{"formula": "SnZnCuAgTe4", "sg": "I-4, #82", "xc": "GGA-PBEsol", "energy of formation [eV per atom]": -0.2}
{"formula": "Cu2AuAgSr2Si4", "sg": "C222, #21", "xc": "rev-vdW-DF2", "remark": "doubtful: it includes the strain energy of another functional's geometry", "energy of formation [eV per atom]": -0.4}
{"formula": "HInSe2", "sg": "R3m, #160", "xc": "rSCAN", "remark": "doubtful: it includes the strain energy of another functional's geometry", "energy of formation [eV per atom]": -0.4}
{"formula": "NaK3N4Cl2", "sg": "Cm, #8", "xc": "GGA-PBEsol", "energy of formation [eV per atom]": -0.8}
{"formula": "YZr2Au", "sg": "P4mm", "xc": "SCAN", "energy of formation [eV per atom]": -0.5}
{"formula": "In2CuPd", "sg": "P4/mmm, #123", "xc": "r²SCAN", "energy of formation [eV per atom]": -0.2}
{"formula": "Hf2N2Se", "sg": "Immm", "xc": "GGA-PBEsol", "energy of formation [eV per atom]": -1.7}
{"formula": "Sc6Sn2O", "sg": "Fm-3m", "xc": "LDA", "energy of formation [eV per atom]": -1.2}
{"formula": "Ga4Ta4ScHf3", "sg": "I4mm, #107", "xc": "r²SCAN", "energy of formation [eV per atom]": -0.4}
{"formula": "Fe5HfS6", "sg": "P-31m, #162", "xc": "GGA-PBEsol", "remark": "not the ground state", "energy of formation [eV per atom]": -0.6}
{"formula": "ordered Ge0.625Si0.375", "sg": "P-43m, #215", "xc": "SOGGA", "energy of formation [eV per atom]": 0.0}
{"formula": "Ga2BP3", "sg": "P3m1, #156", "xc": "PET-OMAD-S (machine-learned potential)", "energy of formation [eV per atom]": -0.2}
{"formula": "InCuSr2O3S", "sg": "P4/nmm, #129", "xc": "r2SCAN+D3(BJ)-ATM", "energy of formation [eV per atom]": -2.1}
{"formula": "Cs2ZrBrCl5", "sg": "Cm", "xc": "WC", "remark": "doubtful: it includes the strain energy of another functional's geometry", "energy of formation [eV per atom]": -2.0}
{"formula": "Sr2Cu", "sg": "Pnnm", "xc": "MACE-MPA-0 (machine-learned potential)", "energy of formation [eV per atom]": 0.0}
{"formula": "AlCo2FeC", "sg": "P4/mmm, #123", "xc": "LDA", "remark": "doubtful: it includes the strain energy of another functional's geometry", "energy of formation [eV per atom]": -0.3}
{"formula": "ZrHf2S2Se4", "sg": "P3m1, #156", "xc": "vdW-DF-cx", "remark": "doubtful: it includes the strain energy of another functional's geometry", "energy of formation [eV per atom]": -1.6}
{"formula": "ZnAg3CuHf", "sg": "R3m, #160", "xc": "LDA", "remark": "doubtful: it includes the strain energy of another functional's geometry", "energy of formation [eV per atom]": 0.1}
{"formula": "Be2HgPbTe4", "sg": "P3m1, #156", "xc": "LDA", "remark": "doubtful: it includes the strain energy of another functional's geometry", "energy of formation [eV per atom]": -0.1}
{"formula": "Al3GaInAs5", "sg": "Imm2, #44", "xc": "GGA-PBEsol", "energy of formation [eV per atom]": -0.4}
{"formula": "Ca2InNi2", "sg": "Immm", "xc": "GGA-PBEsol", "energy of formation [eV per atom]": -0.3}
{"formula": "LaGe5", "sg": "Immm, #71", "xc": "GGA-PBEsol", "energy of formation [eV per atom]": -0.4}
{"formula": "Zr4N", "sg": "Cmmm, #65", "xc": "GGA-PBEsol", "energy of formation [eV per atom]": -0.8}
{"formula": "AlTaTi2C2", "sg": "P3m1, #156", "xc": "rMS-RPBEl", "remark": "doubtful: it includes the strain energy of another functional's geometry", "energy of formation [eV per atom]": -0.8}
{"formula": "SrMgBr2", "sg": "R-3m", "xc": "r²SCAN", "energy of formation [eV per atom]": -1.5}
{"formula": "AgCa2SrN", "sg": "P4/mmm, #123", "xc": "LDA", "remark": "doubtful: it includes the strain energy of another functional's geometry", "energy of formation [eV per atom]": -0.6}
{"formula": "AuLu2O2", "sg": "I4/mmm, #139", "xc": "GGA-PBEsol", "energy of formation [eV per atom]": -2.6}
{"formula": "TiZr7C2N2", "sg": "Imm2, #44", "xc": "OFR2", "energy of formation [eV per atom]": -1.0}
{"formula": "CdAu5Al", "sg": "P4/mmm", "xc": "PET-OMat-S (machine-learned potential)", "energy of formation [eV per atom]": -0.2}
{"formula": "HgLi2SiTe4", "sg": "I-42m, #121", "xc": "r2SCAN+D4", "energy of formation [eV per atom]": -0.5}
{"formula": "GaAl3P2AsSb", "sg": "Pmm2, #25", "xc": "PBEsol+D3(BJ)-ATM+SOC", "energy of formation [eV per atom]": -0.3}
{"formula": "Al3InO4", "sg": "Amm2", "xc": "r²SCAN", "energy of formation [eV per atom]": -2.3}